DFT results

We ran HSE06 at r²SCAN's lattice on germanium at a substitutional site adjacent to the hydrogen interstitial in Si (charge +1, nearly C3v symmetry, local vibrational mode: the only one, an asymmetric Si-H-Ge stretch) (remark: the structure may be metastable in r2SCAN; rough, as the stretch pulls hard on its neighbours) and found that its harmonic frequency calculated in the 64-atom host supercell with one k-point is 2116 cm-1.
When Si–N bond cleavage by aqueous NH2O⁻ in the silicon nitride cluster model Si(NHSiH3)2(OH)-NHSiH3 (microsolvated by 3 extra waters, 1 mol/L etchant, associative route) is calculated with ωB97M-V/SMD//B3LYP-D4 (remark: this method missed its lab check), the ΔE_elec of the reactant complex vs. separated reactants is -77.2 kJ mol⁻¹, the electronic energy of the first transition state (Si-O bond formation) relative to the separated reactants is -43.6 kJ mol⁻¹, the first-intermediate (adduct) electronic energy relative to the free reactants is -71.2 kJ mol⁻¹, the electronic energy of the second transition state (hydrogen transfer) with respect to the isolated reactants is -41.0 kJ mol⁻¹, the electronic energy of the adduct intermediate IM2 with respect to the separated reactants is -50.7 kJ mol⁻¹ and the electronic energy of the third transition state (Si–N bond breaking) with respect to the separated reactants is -43.2 kJ mol⁻¹.
We ran PBE0-D3(BJ)//ωB97X-D3(BJ) on the gas-phase dissociative ionization e⁻ + Ru(allyl)I → RuI⁺ + allyl + 2 e⁻ (remark: not checked against measurements) and found that its thermochemical threshold at 0 K is 10.87 eV.
When gaseous SiF(NMe2)2 (name: bis(dimethylamido)fluorosilicon) is calculated with ωB97M-V//ωB97X-D3(BJ), the cation relaxation energy (E_relaxed − E_neutral geometry) is -1.56 eV and the energy of the relaxed anion relative to the anion at the neutral geometry is -0.79 eV.
We ran ωB97X-D3(BJ) on gaseous MoSF2⁻ (quartet, anion of: difluorosulfidomolybdenum) and found that its molybdenum–sulfur distance is 2.177 Å, its distance from the molybdenum centre to a ligand fluorine atom is 1.931 Å, its F–Mo–F valence angle is 123 ° and its ∠F–Mo–S is 118 °.
When a Zn atom (with a share of the trapped electrons; neighbours O at 2.01, 2.03 and 2.04 Å; nearest metal Zn at 2.71 Å; 4.76 Å from the defect) at interstitial H (charge -1; as a hydroxyl; nearest metals In at 2.6 Å, In at 2.7 Å, In at 2.7 Å, Zn at 2.9 Å and Zn at 3.1 Å) in amorphous In-Zn oxide (In:Zn = 1:1) is calculated with LAK ΔSCF on r²SCAN geometries (remark: not checked against measurements; a learned potential made the glass; metals trap two of the electrons, and in HSE06 such forms are almost never as stable as charge +1; includes a lasting rearrangement of the glass; without the cell's charged background, about 0.2 eV higher per unit of positive charge), the Zn 2p binding energy relative to the average for zinc in the defect-free film is 0.17 eV.
When an In atom (neighbours O at 2.05, 2.13, 2.15, 2.15 and 2.20 Å; nearest metal Zn at 2.93 Å; 3.23 Å from the defect) at an O vacancy holding two H (charge +1; as two H on metals; the missing O was bonded to 1 In and 3 Zn; nearest metals Zn at 1.7 Å, In at 1.9 Å, Zn at 2.2 Å, Zn at 2.7 Å and In at 3.2 Å) in a-InZnO (In:Zn = 1:2) is calculated with LAK on r²SCAN geometries (remark: a learned potential made the glass; this form is never the stable one in HSE06), the s-like net spin within the atom's PAW radius is -0.001 electrons, the p-orbital spin population in the atom's PAW sphere is -0.001 electrons and the d-orbital spin population in the atom's PAW sphere is 0.000 electrons.
We ran rev-vdW-DF2 on the reaction CHCHCCH* + O* → CHCCHC* + OH* on Ir(211) and found that its C–H distance in the transition state, breaking bond is 1.44 Å, its dTS(H-O), forming bond is 1.21 Å, its TS imaginary mode frequency with a frozen slab (absolute value) is 1519 cm-1, its q_Bader(ads) at the TS is -1.13 e and its ΔZPE‡ (forward) is -0.16 eV.
When the gas-phase reaction BiH2(tBu) → BiH + isobutane is calculated with PBE0-D3(BJ) (remark: not checked against measurements; the products need a change of spin), the enthalpy of activation, ΔH‡, at T = 298 K for one step is 141.3 kJ mol⁻¹ and the STS − S_reactants at 298 K and 1 bar, single step is 4 J/(mol K).
When the gas-phase reaction Bi(nPr)Cl2 → BiCl2 + nPr is calculated with ωB97M-V//PBE0-D3(BJ) (remark: not checked against measurements), the BDE_298 is 200.1 kJ mol⁻¹, the ΔG (298 K, 1 bar) is 145 kJ mol⁻¹, the ΔG (500 K, 1 bar) is 106 kJ mol⁻¹ and the ΔG (700 K, 1 bar) is 67 kJ mol⁻¹.
When a nitrogen interstitial in beta-Si3N4 (P63/m, No. 176) (μ_tot(q = -1) = 0 μB, μ_tot(q = -2) = 1 μB, q = -1 in a metastable atomic configuration) is calculated with DFT-r2SCAN (remark: one charge is never the lowest (negative U); from an extrapolated curve; such barriers missed their lab check, and real ones can be far lower), the electron capture barrier from Marcus theory (initial charge state -1) is 0.07 eV and the Marcus hole-capture barrier, q = -2 is 0.07 eV.
We ran CCSD(T)//PBE0-D3(BJ) on the gas-phase reaction SiHBr3 → SiBr2 + HBr (remark: the same calculation in ωB97M-V missed its lab check on main-group barriers) and found that its ΔH‡ at 298 K for one step is 257.7 kJ mol⁻¹.
We ran LAK on r²SCAN geometries on heavily doped β-Ga2O3 (C2/m) in which Al occupies 1.67% of the Ga positions (N_Al = 6.3×10²⁰ cm⁻³) (periodically repeated neutral dopants, site with 6 O neighbors and point symmetry m, r2SCAN lattice constants of the pristine host, no SOC) (remark: not checked against measurements; another form is close in energy, and other methods may prefer it) and found that its electron–dopant scattering potential (rms matrix element × cell volume) for states 0.56 Å⁻¹ apart and 0.92 eV from the band edge is 33 eV Å³.
When CaIr2Ge2 (I4/mmm, No. 139) (at the r2SCAN equilibrium geometry) is calculated with r²SCAN + SOC, the resistivity–mean free path product for transport along a, constant-λ approximation is 23.2 ×10⁻¹⁶ Ω m², the ρ₀λ product along c (constant mean free path approximation) is 14.9 ×10⁻¹⁶ Ω m² and the resistivity times electron mean free path (same λ for all states, from the directional mean of the conductivity) is 19.6 ×10⁻¹⁶ Ω m².
We ran DFT-r2SCAN on Sc segregated at the Σ9 (221)[1-10] symmetric tilt grain boundary in fcc Cu (solute concentration at the boundary of 1 atom/0.77 nm²) (remark: not checked against measurements) and found that its solute segregation energy at the fracture surface, lowest-energy site of both surfaces, relative to a substitutional site in bulk Cu (negative means attraction to the surface) is -0.66 eV.
We ran r²SCAN+rVV10 on the reaction O-H* + HfCp(NMe2)3 → O-Hf(C5H5)(NMe2)2* + HNMe2 (first ligand exchange) on hydroxylated monoclinic ZrO2(001), with 7.5 bridging OH per nm² (1.07 nm² supercell) (remark: crowded by its periodic images) and found that its theoretical thin-slab Eg at the TS including surface states is 2.36 eV.